Calculated properties

Within DFT-PBE, a neutral antimony vacancy defect in tetragonal LaZnSbO [P4/nmm, No. 129] (cell size N_atoms = 32) is found to have a calculated electronic gap between occupied and empty levels of 0.000 eV.